At the DFT-PBEsol level, the band of the symmetric N-C stretch of CH2 bonded to C and N (mixed with the rock of CH3 bonded to C; C-C stretch of CH3 bonded to C; one mode per cell) at the reacting site after the step O-H* + Hf(NEt2)4 → O-Hf(NEt2)3* + HNEt2 on OH-terminated α-cristobalite SiO2(101) with 4.9 single Si-OH groups per nm² (1.6 nm² cell) (remark: not checked against measurements; the product may have lower forms) shows an infrared intensity (per cell, field normal to the surface) of 0.3 km/mol.